PBEsol on r2SCAN geometries gives vacancy-mediated lithium diffusion in tantalum silicide TaSi$_2$ (P6$_2$22) (at a Si lattice site with a paired Si vacancy, rich limits bounded by the pure elements or by spontaneously forming vacancies, no competing compounds included) (remark: the same calculation in r2SCAN missed its lab check; a lower, disordered structure isn't counted; diffusion in real samples may be far faster) an activation energy of diffusion with equilibrium vacancies (Ta-rich) of 2.26 eV and an activation energy of diffusion with equilibrium vacancies (Si-rich) of 3.14 eV.
r2SCAN on HSE06 geometries gives interstitial Si in beta-Si3N4 (P63/m) (charge +3, spin 1/2, about Cs symmetry, nucleus: N with 3 Si at 1.76 to 1.80 Å, 2.29 Å from the atom with the most spin) (remark: the sign means little, as η is near 1) a quadrupole coupling eQVzz/h of ¹⁴N of 0.61 MHz.
DFT (r2SCAN) gives an O atom (bonded to 3 In and 1 Zn; 2.76 Å from the defect) at interstitial H (charge -1; as H on metal; nearest metals Zn at 1.7 Å, Zn at 1.8 Å, In at 2.4 Å, In at 3.2 Å and Ga at 3.2 Å) in amorphous indium gallium zinc oxide with an atomic ratio of In:Ga:Zn = 4:2:3 (remark: such values missed their lab check; a learned potential made the glass; usually not the lowest form at this charge; includes a lasting rearrangement of the glass) a quadrupole coupling C_Q of ¹⁷O of 2.11 MHz and a field-gradient asymmetry η of 0.68.
r2SCAN+rVV10 gives the band of the bend of OH bonded to Si (mixed with the motion of the slab's own bonds; Si-O stretch of OH bonded to Si; the 3rd highest in wavenumber of 4 such; one mode per cell) at the reacting site before the step O-H* + SiMe2(NMe2)2 → O-SiMe(NMe2)2* + CH4 on amorphous SiO$_2$ surface carrying 4.1 × 10¹⁴ OH/cm² (cell covering 1.5 square nanometres) (remark: not checked against measurements; one small patch, and a learned potential made the glass; less sure, as it couples to atoms that were held) an infrared intensity (per cell, field normal to the surface) of 62 km/mol.
LDA on r2SCAN+rVV10 geometries gives a slab model of the orthorhombic Pca21 HfO$_2$ (001) surface (free-standing, 8 cation layers) (polar axis ∥ c, H$_2$O adsorbed on both sides (2 per side per 26 Å² cell), the positive side losing 1 H⁺ per cell to the negative side) (remark: not checked against measurements; rough, as the bare film leaves this phase) an energy change from the bare film (per cell, taking up H2O, negative if favorable) of -7.788 eV.
LAK ΔSCF on r2SCAN geometries predicts that an added C atom (bonded to 1 Ti at 1.88 Å and 3 Hf at 2.22 to 2.38 Å; 2.2 Å into the monoclinic HfO2(010) from the electrode's outer plane) at C on O's site (2.2 Å into the monoclinic HfO2(010) from the electrode's outer plane) in a stack of stack of HfO$_2$ (monoclinic, (010) orientation) between TiN(001) electrodes with its oxygen content raised by 3.7 atoms/nm² (remark: atoms' shifts narrowly missed their lab check; one small model of the interface; the oxide's binding energies are probably too high) has a core-level C 1s binding energy (from the Fermi level, calibrated to one measured line) of 280.88 eV.
optB88-vdW//r2SCAN+rVV10 gives the reaction [C2F3O2]* + HfCp(NMe2)3 → NMe2* + [C2F3O2]Hf(C5H5)(NMe2)2* (HfCp(NMe2)3 = (cyclopentadienyl)tris(dimethylamido)hafnium) at a full inhibitor layer of CF3COOH (bound by CF3COOH → C2O2F3* + ½ H2; 6.1 per nm²), less one molecule per cell, on bare copper(111) (cell footprint 1.48 nm²) (remark: not checked against measurements; from a constrained structure, not a true saddle; the adsorbed precursor is ionized, so this holds only at about one per cell) an activation barrier (from the adsorbed state) of 1.81 eV.
hybrid DFT (HSE06) gives a boron atom occupying a silicon lattice site in Si$_2$ON$_2$ (Cmc2$_1$) (using elemental reference phases for the atomic chemical potentials) (remark: a lower state may be missing; not checked against measurements) a formation energy with Fermi level in mid gap of 1.45 eV, a most stable charge with Fermi level in mid gap of -1 e, a formation energy with Fermi level at valence band top (charge +1) of 3.48 eV, a formation energy with Fermi level at valence band top (charge 0) of 3.69 eV and a formation energy with Fermi level at valence band top (charge -1) of 4.75 eV.
r2SCAN+rVV10 gives tetrakis(dimethylamido)titanium adsorbed on non-crystalline Al$_2$O$_3$ with 7.2 surface OH groups per square nanometer (cell footprint 1.11 nm²) (remark: one patch of a glass that a learned potential made; the slab has a lower form) a change in the cell's dipole moment on adsorption (positive if its positive end points outward) of 0.61 e Å, a zero-point correction to the adsorption energy of 0.19 eV and a harmonic entropy of adsorption (250 °C, 1 bar) of -275 J/(mol K).
B2GP-PLYP-D3(BJ)//ωB97X-D3(BJ) gives gaseous Ni(NH3) (name: amminenickel) (remark: a ground state's spin is unsure) an electronic energy of the triplet relative to the singlet of 0.07 eV.
B2GP-PLYP-D3(BJ)//ωB97X-D3(BJ) gives electron-impact ion-pair formation from gas-phase HCS giving CS⁺ and H⁻ (remark: not checked against measurements; spin-contaminated) a thermochemical threshold energy at 0 K of 13.09 eV.
B3LYP-D4/C-PCM predicts that the first transition state in the aqueous cleavage of the In-O bond of In(OH)2(H2O)-OIn(OH)2(H2O) (a cluster model of In2O3) by HF2⁻ (3 further explicit waters, etchant at 1 mol/L, a path on which the metal first binds the new group; at this point: In-F forms) has a In-O distance (bond to the leaving group) of 2.116 Å, a magnitude of the imaginary frequency of 113 cm-1, a In-F distance (forming bond) of 2.921 Å and an angle between the forming bond and the bond to the leaving group of 86 degrees.
optB88-vdW//r2SCAN+rVV10 gives the reaction Ru(C6H6)(chd) → C12H13Ru* + H* (by C-H scission; Ru(C6H6)(chd) = (benzene)(1,3-cyclohexadiene)ruthenium) at a full inhibitor layer of aniline (bound by aniline → C6H6N* + ½ H2; 1.9 per nm²), less one molecule per cell, on bare ruthenium(0001) (cell footprint 1.57 nm²) (remark: not checked against measurements) a reaction energy (from the separated reactants to the adsorbed products) of -2.23 eV.
r2SCAN+rVV10 predicts that single Sc atom on freestanding GaS monolayer with one S vacancy in the top S layer (remark: this method missed its lab check) has a binding energy (at its deepest site, against the free atom, positive if bound) of 4.89 eV, an energy relative to the free atom (at the transition state for passing through) of -2.22 eV, an energy relative to bulk Sc (at its deepest site) of -0.69 eV, an energy relative to bulk Sc (at the transition state for passing through) of 1.98 eV, an energy relative to an adatom on the pristine sheet (at its deepest site) of -3.65 eV and an energy relative to an adatom on the pristine sheet (at the transition state for passing through) of -0.98 eV.
r2SCAN+rVV10 gives P42/nmc tetragonal HfO$_2$:(V,N), V on 6.25% of cation sites, N on 3.12% of anion sites (stress-free, Hf$_{30}$V$_2$O$_{62}$N$_2$ SQS supercell, one configuration) (remark: this method missed its lab check) an energy relative to the polar Pca21 phase of 37.6 meV per formula unit.
r2SCAN-D4//ωB97X-D3(BJ) predicts that gas-phase negative ion formation via e⁻ + SiF(OH)$_3$ → Si(OH)$_3$ + F⁻ (remark: not checked against measurements) has a thermochemical threshold energy at 0 K of 3.56 eV.